DFT results

[r2SCAN] CdTaNi₂ (P4/mmm): volume = 14.9 Å³ per atom
[PET-MAD-S 1.6 (machine-learned potential)] AgBiF₄ (Pmn2₁): volume = 14.2 Å³ per atom
[r2SCAN] Au5Ag4Sn (P3m1): volume = 20.3 Å³ per atom
[BEEF-vdW] In₆N₅As (P31m), -2.4% uniaxial strain parallel to [11-20]: energy relative to the unstrained cell = 3.922 meV/atom, uniaxial stress, positive in tension = -2.830 GPa
[DD-r2SCANH+SOC] CdHgS2 (Pna21), +1.5% biaxial strain in the (001) plane: calculated band gap = 1.51 eV
[HSE06] CdHgSSe (R3m): calculated smallest direct gap = 0.652 eV
[SevenNet-0 (machine-learned potential)] GeSi7C2 (R3m), -1% biaxial strain in the (11-20) plane: energy relative to the unstrained cell = 2.005 meV/atom, mean in-plane stress, positive in tension = -2.004 GPa
[MGGAC] Y8Au (P-62m): density of states within about 0.2 eV of the Fermi level = 0.848 states/eV per atom